Computed values

Compound & Symmetry & Case & Theory & Remark & Result & observed \\
\hline
tungsten molybdenum chromium nitride (W$_{2}$MoCrN$_{4}$) & Cm & neutral N vacancy (next to 3 Cr and 3 W), 24-atom supercell, elemental reference states & SevenNet-l3i5 (machine-learned potential) & - & ΔE$_{f}$ 1.4 eV & - \\
Cu4BrCl3 & P-43m & - & PET-OMAD-S+D3(BJ) (machine-learned potential) & - & E$_{form}$ -0.4 eV per atom & - \\
BiSbTe$_{3}$ & C2/m & neutral Bi antisite on the Sb site, 30-atom supercell, elemental reference states & MACE-MPA-0+D3(BJ) (machine-learned potential) & - & ΔE$_{f}$ -0.3 eV & - \\
stishovite (SiO$_{2}$) & P4$_{2}$/mnm & Pd replacing Si, substituted fraction x = 1/8 & LDA & - & unit-cell parameter a 4.209 angstrom; c-axis length 2.722 angstrom; avg. dopant–NN distance (6 neighbors) 1.918 angstrom; ΔV/V (per-atom volumes) 4.099 % & - \\
Y$_{3}$BiO$_{4}$SeS & Amm2 & - & TPSS & doubtful: it includes the strain energy of another functional's geometry & E$_{form}$ -2.7 eV per atom & - \\
TiTaGe2Si2 & F222 & (110) surface, 4.2 Å film & PBEsol & - & electronic density of states near the Fermi level (within about 0.2 eV) 0.465 states/eV per atom & - \\
sodium yttrium sulfide (NaYS$_{2}$) & R-3m & (11-20) facet, d$_{slab}$ = 8.0 Å & PBE0@PBE & - & computed lowest direct bandgap 4.366 eV & - \\
monoclinic ordered In$_{0.25}$Ga$_{0.25}$Al$_{0.5}$N(010) & Cm, monoclinic & slab thickness = 4.9 Å & PBE & - & computed band-gap energy 1.0 eV & - \\
tungsten molybdenum silicide (W$_{2}$MoSi$_{6}$) & C222 & (001) facet, d$_{slab}$ = 19.8 Å & PBE & - & WF 4.2 eV & - \\
Hf$_{4}$Zr$_{2}$TiIrSi$_{8}$ & Pm & - & PBEsol & - & electronic density of states near the Fermi level (within about 0.4 eV) 0.411 states/eV per atom; mixing enthalpy with respect to Pm Hf$_{4}$Ti$_{3}$IrSi$_{8}$ and Pm Hf$_{4}$Zr$_{3}$IrSi$_{8}$ 8.251 meV atom⁻¹ & - \\
alpha-LiAlO2 & R-3m & (11-20) surface, 8.5 Å film & PBE & - & E$_{vac}$ − E$_{CBM}$ 2.4 eV & - \\
Re3Co & P63/mmc & (10-10) surface, 13.8 Å film & PBE & doubtful: it includes the strain energy of another functional's geometry & E$_{surf}$ 3.2 J m-2 & - \\
rock-salt PbSe & Fm-3m & (001) surface, 15.5 Å film & PBE & - & average distance from each atom to its closest neighbor 2.978 angstrom; vertical distance between the film's topmost and bottommost nuclei 12.32 angstrom; smallest interatomic separation 2.923 angstrom & - \\
NiFe intermetallic & P-6m2 & (11-20) facet, d$_{slab}$ = 7.4 Å & optB88-vdW & - & net spin moment 1.7 μB/atom & - \\
In4NAs3 & R3m & (11-20) surface, 6.1 Å film & PBEsol & - & valence band maximum below the vacuum level 4.7 eV & - \\
Fe$_{3}$Co$_{2}$Ni$_{7}$ intermetallic & Pmm2 & - & WC & - & electronic density of states near the Fermi level (within about 0.4 eV) 0.808 states/eV per atom; spin polarisation of the electronic states near the Fermi level -50.03 %; maximum spin magnetic moment on a single atom 2.857 μB & - \\
TaWS$_{3}$Se & P3m1 & Te replacing Se (next to 3 W), substituted fraction x = 1/6 & r²SCAN+D3(BJ) & - & electronic density of states near the Fermi level (within about 0.4 eV) 0.327 states/eV per atom & - \\
Ga2Al3P2As3 & Imm2 & (100) surface, 4.0 Å film & PBE+D3 & - & computed band-gap energy 1.9 eV & - \\
lithium bismuth iodide (LiBiI$_{4}$) & Imma & - & PBEsol & - & E$_{form}$ -1.0 eV per atom & - \\
Ga6PAs3Sb2 & P1 & neutral Ga vacancy (next to 1 As, 2 P and 1 Sb), 24-atom cell, from the pure elements & LDA & doubtful: it includes the strain energy of another functional's geometry & ΔE$_{f}$ 3.1 eV & - \\
Ba$_{4}$F$_{4}$BrClI$_{2}$ & I4mm & - & r2SCAN & - & polycrystalline transverse sound velocity 1.751 km s⁻¹; θ$_{D}$ from the mean sound velocity 192.0 K & - \\
tin nitride (Sn$_{3}$N$_{4}$) & P31c & - & HSE03 & - & computed widest band gap in the vicinity of the Fermi level 1.326 eV; computed HOMO-LUMO gap 1.326 eV & Sn3N4 (γ, spinel, Fd-3m): band gap 1.55 eV \\
Ti2SiGe & Pmn21 & (100) surface, 7.3 Å film & BLYP & - & E$_{surf}$ 1.2 J m-2 & - \\
Si$_{4}$GeSn$_{3}$ & Cm & - & rVV10 & - & electronic density of states near the Fermi level (within about 0.4 eV) 0.077 states/eV per atom & - \\